Calculated properties

| Crystal | Functional | Specific surface energy [J m⁻²] |
|---|---|---|
| wurtzite gallium mononitride(11-20) surface | r2SCAN+rVV10 | 2.19 |